Compound; Space group; Case; Theory; Remark; Result
monoclinic hafnia; #14; Re(Hf) center; HSE06; "spin-orbit coupling matters here, and is left out; less sure for a partly filled d or f shell; an unsure finite-size correction; the host's gap may be too narrow"; "transition level above valence band (-4/-5) 5.21 eV; transition level below conduction band (-4/-5) 0.52 eV"
a shorted capacitor of polar (Pca21) HfO2 (111) between Ru(0001) electrodes; -; 6 cation planes thick, hcp Ru strained to fit the film, abrupt single-domain model, polarization counted from cubic fluorite, with 1/2 H added for each outermost cation at its top interface, polarized toward the top interface; RPBE on r2SCAN+rVV10 geometries; "not checked against measurements; includes any change in the interface's reconstruction"; energy change from the stoichiometric interface (relative to H2 at 0 K, uncorrected) -0.34 eV per H added
In2O3 (amorphous); -; O atom (bonded to 4 In at 2.11 to 2.43 Å), defect-free, quenched sample 7; r2SCAN; "such values missed their lab check; a learned potential made the glass"; "quadrupole coupling C_Q of ¹⁷O -2.20 MHz; field-gradient asymmetry η 0.69"
one carbon atom introduced into the amorphous Ru37Ta37N26 structure; -; mean over cells, no tunneling; PBEsol + harmonic transition-state theory on rescaled r2SCAN geometries and vibrations; "not checked against measurements; an unconverged hop may be higher; a cell of the glass isn't fully settled; the settled glass's own saddles weren't calculated, which makes the barrier unsure; for H in metallic glasses such barriers are mostly above the measured ones; a learned potential made the glass; may be off by several orders of magnitude"; "log10 of the diffusivity in m²/s (25 °C) -41.2; log10 of the diffusivity in m²/s (100 °C) -34.2; log10 of the diffusivity in m²/s (400 °C) -21.8"
aqueous [WF2(OH)4]²⁻; -; octahedral, triplet; ωB97M-V/SMD//B3LYP-D4 with no outer waters; -; "lowest Wiberg bond order from W to F 0.42; highest Wiberg bond order from W to F 0.47; lowest Wiberg bond order from W to hydroxide 0.54; highest Wiberg bond order from W to hydroxide 0.70"
gaseous 2,3-dimethyl-1,3-butadiene (dmbd); -; "C atom (bonded to 3 C; one of 2 alike), isolated molecule"; all-electron r2SCAN ΔSCF on r2SCAN+rVV10 geometries; -; core-level C 1s binding-energy shift (relative to C bonded to 4 H in gaseous CH4) -0.20 eV
cubic AlSc; #221; vanadium dopant on an Al site; PBEsol on r2SCAN geometries; not checked against measurements; solution energy (against bulk V and bulk Al) 0.90 eV
cubic gallium antimonide; #216; in shear on (111) along [11-2], other stresses relaxed; PBEsol; not checked against measurements; engineering shear strain at the peak stress 24.5 %
anatase-phase TiO2 (space group I41/amd) with 6.25% of the Ti atoms replaced by Ta (1.8×10²¹ cm⁻³); -; periodic array of neutral dopants, at the undoped r2SCAN lattice, no spin-orbit coupling; TASK on r2SCAN geometries; the same calculation in HSE06 missed its lab check; "optical effective mass along c (undoped host with as many electrons in rigid bands) 13.3 m_e; optical effective mass perpendicular to c (undoped host with as many electrons in rigid bands) 0.774 m_e"
bare (100)-oriented germanium surface with asymmetric dimers in a primitive (2×2) pattern; -; "surface Ge atom (bonded to 4 Ge, and to Zr of the adsorbate; 1.7 Å below the adsorbate-free surface's top heavy atom) beside the adsorbed product of the step ZrCl4 → ZrCl3* + Cl*, coverage 0.78 per nm²"; r2SCAN ΔSCF on r2SCAN+rVV10 geometries; "its lab check passed, but had no case like this; a 3p hole stands in for the 3d one; the product may have lower forms"; "core-level Ge 3d5/2 binding energy (from the vacuum level of the adsorbate-free surface, calibrated to one measured line) 33.55 eV; core-level Ge 3d5/2 binding-energy shift (relative to the substrate's own line) -0.25 eV; initial-state part of the Ge 3d5/2 shift (relative to the substrate's own line) -0.25 eV; final-state (screening) part of the Ge 3d5/2 shift (relative to the substrate's own line) 0.00 eV"
non-crystalline In-Zn oxide of metal composition In:Zn = 1:1; -; "O atom (bonded to 2 In and 1 Zn; 3.55 Å from the defect) at an O vacancy with one H 4.1 Å away (charge -1; as H on metal; the missing O was bonded to 2 In and 2 Zn; the metals nearest to the vacant site are Zn at 1.6 Å, In at 1.8 Å, In at 2.5 Å, In at 3.1 Å and Zn at 3.3 Å)"; r2SCAN; "such values missed their lab check; a learned potential made the glass; metals trap two of the electrons, and in HSE06 such forms are almost never as stable as charge +1"; "quadrupole coupling C_Q of ¹⁷O 4.40 MHz; field-gradient asymmetry η 0.46"
3C-silicon carbide; -; N(i) center, 3C polytype, charge 0, C2v symmetry; HSE06 at r2SCAN's lattice; -; bond length N-C (at the defect) 1.383 Å